H-decorated V_O near the interface between the (001) face of monoclinic HfO2 and amorphous SiO2, defect depth 0.5 Å from interface 2, host m-HfO2; HSE06 hybrid DFT (remark: one site in one model; the passivant doesn't stay bonded at the defect; includes a wider rearrangement of the stack; its depth differs with its charge; this method missed its lab check); trap level Et(+3/+1) above EV of monoclinic HfO2 2.57 eV